When 2H-MoS₂ (P63/mmc) with a substitutional Sb_S density of 3.7×10²⁰ cm⁻³ (1% of the S sublattice) (bulk layered crystal, periodic array of neutral dopants, at the undoped r2SCAN+rVV10 lattice, no spin-orbit coupling) is calculated with TASK on r2SCAN+rVV10 geometries (remark: not checked against measurements), the E_VBM − EF of the pure host at equal hole concentration with a homogeneous compensating background charge is 0.252 eV.
When the surface reaction SiI₃N(CH₃)₂(a) → SiI₂N(CH₃)₂(a) + I(a) on the Si termination of HfSi(210) (unit cell axes b < c < a) is calculated with rev-vdW-DF2 (remark: not checked against measurements; an adsorbate has partly split), the reaction energy for separately adsorbed reactants and products is -1.11 eV.
We ran rev-vdW-DF2 on SiH₂Cl₂* → SiH₂Cl* + Cl* on Br-precovered, Si-terminated tetragonal WSi₂(112) (6.4 Br/nm²) (1.24 nm² cell) (remark: this method missed its lab check on clean surfaces' barriers; the surface itself rearranges; the layer rearranges into a higher form than its reference, and a lower one may exist; the layer has a lower arrangement that the search missed) and found that its activation barrier for the back reaction starting from separately adsorbed products is 1.81 eV.
We ran r2SCAN-D4//ωB97X-D3(BJ) on the gas-phase ion-pair formation e⁻ + TeMePh → TePh⁻ + CH3⁺ + e⁻ (remark: not checked against measurements) and found that its thermodynamic threshold (T = 0 K) is 10.07 eV.